Within LAK on r2SCAN geometries, an O atom (bonded to 1 In and 2 Ga; 2.28 Å from the defect) at interstitial H (charge -1; as H on metal; nearest metals Ga at 1.7 Å, Ga at 1.8 Å, Ga at 2.5 Å, In at 2.8 Å and Ga at 3.2 Å) in amorphous InGaZnO$_{4}$ generated with a cooling rate of 270 K/ps (remark: such values missed their lab check; a learned potential made the glass; usually not the lowest form at this charge; includes a lasting rearrangement of the glass) is found to have a ¹⁷O quadrupolar coupling constant C_Q of 4.95 MHz.